DFT results

a-SiCN:H with 39 at.% H (modeled as Si36N22C28H54), reaction Si-N + HCl → Si-Cl + H-N of one molecule with one Si-N bond, at one 1.77 Å bond picked as typical, with the attacked Si bonded to 1 N and 3 C, and the leaving N to 3 Si at angles of 113° and 119° to the bond, with the molecule beside it, before it reacts; r²SCAN+rVV10 (remark: the glass is a bond-switching model); Bader effective charge of the Si being attacked: 2.87 e; net Bader charge on the departing N: -2.33 e; net atomic charge of the molecule's Cl from Bader analysis: -0.33 e; net Bader charge on the transferring H: 0.32 e